First-principles data

When hexagonal IrAl₆Ge₂ [P6̄2m] is calculated with DFT-r2SCAN, the electronic DOS at the Fermi energy is 0.16 per eV per atom.
When L12 LaTl₃ [Pm3̄m] is calculated with DFT-r2SCAN, the electronic DOS at the Fermi energy is 0.54 per eV per atom.
When tetragonal Zr₄IrAg [P4/mmm] is calculated with DFT-r2SCAN, the electronic DOS at the Fermi energy is 0.62 per eV per atom.
When orthorhombic AuGeTe₂ [Pmm2] is calculated with r2SCAN+rVV10, the electronic DOS at the Fermi energy is 0.32 per eV per atom.
We ran DFT-r2SCAN on rhombohedral Sc₄RhPdCu₂ [R3̄m] and found that its electronic DOS at the Fermi energy is 0.58 per eV per atom.
When tetragonal WPt₂Ag [P4/mmm] is calculated with DFT-r2SCAN, the electronic DOS at the Fermi energy is 0.42 per eV per atom.
When Cs3CdBr6 [Cmc21] is calculated with r2SCAN+rVV10, the electronic DOS at the Fermi energy is 0.046 per eV per atom.
When tetragonal Ag₂PtIn [P4/mmm] is calculated with DFT-r2SCAN, the electronic DOS at the Fermi energy is 0.34 per eV per atom.
We ran DFT-r2SCAN on tetragonal ZrPd₃Zn₂ [P4/mmm] and found that its electronic DOS at the Fermi energy is 0.38 per eV per atom.
We ran DFT-r2SCAN on cubic LaScIr₄ [F4̄3m] and found that its electronic DOS at the Fermi energy is 0.47 per eV per atom.
We ran r2SCAN+rVV10 on rhombohedral Rb₄Sc₃USe₈ [R3̄m] and found that its electronic DOS at the Fermi energy is 0.072 per eV per atom.
We ran DFT-r2SCAN on orthorhombic ordered Mg₀.₅Zn₀.₅ [Pnma] and found that its electronic DOS at the Fermi energy is 0.27 per eV per atom.
We ran DFT-r2SCAN on Mn2RhIr6 [C2/m] and found that its electronic DOS at the Fermi energy is 0.88 per eV per atom.
We ran DFT-r2SCAN on tetragonal CaIrAl₆ [P4/mmm] and found that its electronic DOS at the Fermi energy is 0.33 per eV per atom.
When monoclinic ordered RuI₁.₅Br₁.₅ [Pm] is calculated with r2SCAN+rVV10, the electronic DOS at the Fermi energy is 0.18 per eV per atom.
We ran DFT-r2SCAN on orthorhombic EuIr₂Ga₈ [Pbam] and found that its electronic DOS at the Fermi energy is 0.20 per eV per atom.